DFT results

Task: estimate the B3LYP-D4/C-PCM result for the first transition state in the aqueous oxidation of the Si-Ge bond of SiH(GeH3)(OH)-GeH3 (a cluster model of SiGe) by H2O2 (3 further explicit waters, etchant at 1 mol/L, multistep oxidation; at this point: Si-O forms and H transfer).
Answer: Si-Ge bond distance (bond to the leaving group) 2.407 Å, abs(ν$_{imag}$) 334 cm^-1, length of the partially formed Si-O bond 2.001 Å and angle θ between the incipient bond and the bond to the leaving group (LG) 85 °

Q: What does B3LYP-D4/C-PCM give for the first transition state in the aqueous oxidation of the Si-Ge bond of SiH3-GeH3 (a cluster model of SiGe) by HO2⁻ (3 further explicit waters, etchant at 1 mol/L, multistep oxidation; at this point: Si-O forms)?
A: The Si-Ge bond distance (bond to the leaving group) is 2.384 Å, the abs(ν$_{imag}$) is 53 cm^-1, the length of the partially formed Si-O bond is 2.430 Å and the angle θ between the incipient bond and the bond to the leaving group (LG) is 80 °.

Task: estimate the B3LYP-D4/C-PCM result for the first activated complex formed when an aqueous OH⁻ ion breaks the silicon–germanium bond of the SiGe model compound SiH$_{2}$(OH)-GeH$_{3}$ (3 further explicit waters, etchant at 1 mol/L, associative path; at this point: Si-O forms).
Answer: Si-Ge bond distance (bond to the leaving group) 2.387 Å, abs(ν$_{imag}$) 54 cm^-1, length of the partially formed Si-O bond 2.692 Å and angle θ between the incipient bond and the bond to the leaving group (LG) 75 °

Task: estimate the B3LYP-D4/C-PCM result for the second intermediate in the aqueous cleavage of the Si-Ge bond of Si(OH)3-GeH3 (a cluster model of SiGe) by F⁻ (3 further explicit waters, etchant at 1 mol/L, associative path; at this point: with the bond broken and a new group on the center).
Answer: Si-Ge bond distance (bond to the leaving group) 4.243 Å, d(Si–F) of the new bond 1.609 Å and angle of the new bond relative to the bond to the leaving group 137 °

Task: estimate the B3LYP-D4/C-PCM result for TS2 (Si–Ge bond cleavage, SiGe model cluster Si(OH)$_{3}$-GeH$_{3}$, aqueous F⁻ etchant) (3 further explicit waters, etchant at 1 mol/L, associative path; at this point: Si-Ge breaks).
Answer: Si-Ge bond distance (bond to the leaving group) 2.936 Å and abs(ν$_{imag}$) 100 cm^-1

Q: What does B3LYP-D4/C-PCM give for the first transition state in the aqueous oxidation of the Si-Ge bond of Si(GeH3)(OH)2-GeH3 (a cluster model of SiGe) by H2O2 with HCl (3 further explicit waters, etchant at 1 mol/L, its parts already together, multistep oxidation; at this point: Si-O forms and H transfer)?
A: The Si-Ge bond distance (bond to the leaving group) is 2.406 Å, the abs(ν$_{imag}$) is 336 cm^-1, the length of the partially formed Si-O bond is 1.881 Å and the angle θ between the incipient bond and the bond to the leaving group (LG) is 88 °.

Q: What does B3LYP-D4/C-PCM give for the second transition state in the aqueous oxidation of the Si-Ge bond of Si(GeH3)2F-GeH3 (a cluster model of SiGe) by peracetic acid (3 further explicit waters, etchant at 1 mol/L, multistep oxidation; at this point: Ge-O forms, Si-Ge breaks, O-O breaks and 2 H transfers)?
A: The Si-Ge bond distance (bond to the leaving group) is 2.504 Å and the abs(ν$_{imag}$) is 491 cm^-1.

Task: estimate the B3LYP-D4/C-PCM result for the first activated complex formed when an aqueous HF$_{2}$⁻ ion breaks the silicon–germanium bond of the SiGe model compound Si(GeH$_{3}$)(OH)$_{2}$-GeH$_{3}$ (3 further explicit waters, etchant at 1 mol/L, associative path; at this point: Si-F forms).
Answer: Si-Ge bond distance (bond to the leaving group) 2.388 Å, abs(ν$_{imag}$) 101 cm^-1, length of the partially formed Si-F bond 2.372 Å and angle θ between the incipient bond and the bond to the leaving group (LG) 80 °

Q: What does B3LYP-D4/C-PCM give for the third transition state in the aqueous cleavage of the Si-Ge bond of Si(GeH3)2F-GeH3 (a cluster model of SiGe) by water (3 further explicit waters, in pure water, associative path; at this point: 2 H transfers)?
A: The Si-Ge bond distance (bond to the leaving group) is 4.179 Å and the abs(ν$_{imag}$) is 1131 cm^-1.

Q: What does PBE0-D3(BJ) give for gaseous Si(GeH3)(OMe)3?
A: The Si-Ge bond length (central atom to ligand) is 2.366 Å, the shortest Si-O bond in the coordination sphere of the central atom is 1.628 Å, the largest Si-O separation between central Si and a ligand O is 1.640 Å, the IAO net atomic charge on the central silicon atom is 1.47 e and the net Bader charge on the Si center is 2.64 e.

Task: estimate the B3LYP-D4/C-PCM result for INT2 for Si–Ge bond cleavage in Si(GeH$_{3}$)F$_{2}$-GeH$_{3}$ (SiGe cluster model) by aqueous OH⁻ (3 further explicit waters, etchant at 1 mol/L, associative path; at this point: with the bond broken and a new group on the center).
Answer: Si-Ge bond distance (bond to the leaving group) 4.742 Å, d(Si–O) of the new bond 1.609 Å and angle of the new bond relative to the bond to the leaving group 84 °

Q: What does B3LYP-D4/C-PCM give for the second transition state in the aqueous oxidation of the Si-Ge bond of Si(GeH3)2F-GeH3 (a cluster model of SiGe) by H2O2 (3 further explicit waters, etchant at 1 mol/L, multistep oxidation; at this point: Ge-O forms, Si-Ge breaks and O-O breaks)?
A: The Si-Ge bond distance (bond to the leaving group) is 2.469 Å and the abs(ν$_{imag}$) is 431 cm^-1.